Task: estimate the r²SCAN result for the strontium gold silicide Sr$_{3}$Au$_{4}$Si$_{2}$ (C2/m).
Answer: calculated band gap in the presence of spin-orbit coupling 0.00 eV

Task: estimate the r²SCAN result for ZrPtIn5 (P4/mmm).
Answer: calculated band gap in the presence of spin-orbit coupling 0.00 eV

Q: What does HSE give for SnGeAs2 (Ima2)?
A: The calculated band gap in the presence of spin-orbit coupling is 0.00 eV.

Q: What does r²SCAN give for Ca2Ir4Ge3Sb (P-4m2)?
A: The calculated band gap in the presence of spin-orbit coupling is 0.00 eV.

Task: estimate the r²SCAN result for the La-Au-Zn compound LaAu$_{11}$Zn (C2/m).
Answer: calculated band gap in the presence of spin-orbit coupling 0.00 eV

Q: What does HSE give for Hf$_{2}$TiNi$_{2}$Pd$_{2}$P$_{4}$ (Pm)?
A: The calculated band gap in the presence of spin-orbit coupling is 0.00 eV.

Q: What does r²SCAN give for BaPtZn3 (Imma)?
A: The calculated band gap in the presence of spin-orbit coupling is 0.00 eV.

Task: estimate the r²SCAN result for the La-Mg-Pt-Zn compound LaMgPtZn$_{2}$ (Imm2).
Answer: calculated band gap in the presence of spin-orbit coupling 0.00 eV

Q: What does HSE give for Sc$_{4}$SbAs$_{3}$ (Cmmm)?
A: The calculated band gap in the presence of spin-orbit coupling is 0.00 eV.

Task: estimate the r²SCAN result for La2Au3Ga5 (Ibam).
Answer: calculated band gap in the presence of spin-orbit coupling 0.00 eV

Q: What does r²SCAN give for the tantalum cobalt aluminum carbide Ta$_{3}$CoAl$_{2}$C (Fd$\bar{3}$m)?
A: The calculated band gap in the presence of spin-orbit coupling is 0.00 eV.

Task: estimate the r²SCAN result for the Mg-Pt-Cu-Zn compound MgPtCuZn (I$\bar{4}$m2).
Answer: calculated band gap in the presence of spin-orbit coupling 0.00 eV

Task: estimate the r²SCAN result for the calcium rhodium platinum arsenide Ca$_{2}$Rh$_{3}$PtAs$_{4}$ (P$\bar{4}$m2).
Answer: calculated band gap in the presence of spin-orbit coupling 0.00 eV

Task: estimate the r²SCAN result for the Ta-Nb-Ru compound TaNb$_{2}$Ru (F$\bar{4}$3m).
Answer: calculated band gap in the presence of spin-orbit coupling 0.00 eV

Task: estimate the r²SCAN result for the ytterbium copper germanide YbCuGe (P6$_{3}$/mmc).
Answer: calculated band gap in the presence of spin-orbit coupling 0.00 eV
In the lab, YbCuGe (hexagonal) shows a band gap of 0 eV (a metal, no gap).

Task: estimate the HSE result for NiSbAs (Pmn2$_{1}$).
Answer: calculated band gap in the presence of spin-orbit coupling 0.00 eV

Q: What does r2SCAN+rVV10 give for AmAt$_{3}$ (R$\bar{3}$)?
A: The calculated band gap in the presence of spin-orbit coupling is 0.00 eV.

Task: estimate the r2SCAN+rVV10 result for the yttrium telluride Y$_{5}$Te$_{6}$ (C2/m).
Answer: calculated band gap in the presence of spin-orbit coupling 0.00 eV

Q: What does HSE give for the calcium platinum arsenide Ca$_{2}$PtAs$_{2}$ (C2/m)?
A: The calculated band gap in the presence of spin-orbit coupling is 0.00 eV.

Task: estimate the r²SCAN result for Ba4RhAu (P21/c).
Answer: calculated band gap in the presence of spin-orbit coupling 0.00 eV

Q: What does r²SCAN give for the Ti-Ir-Ga compound Ti$_{3}$Ir$_{2}$Ga$_{3}$ (P$\bar{6}$2m)?
A: The calculated band gap in the presence of spin-orbit coupling is 0.00 eV.

Q: What does r²SCAN give for ScZr$_{2}$NiAu$_{2}$Al$_{3}$ (Amm2)?
A: The calculated band gap in the presence of spin-orbit coupling is 0.00 eV.

Q: What does r²SCAN give for the Rh-Pt-Cu compound RhPt$_{2}$Cu (P4/mmm)?
A: The calculated band gap in the presence of spin-orbit coupling is 0.00 eV.

Q: What does r²SCAN give for the iron iridium germanide Fe$_{6}$IrGe (P4/mmm)?
A: The calculated band gap in the presence of spin-orbit coupling is 0.00 eV.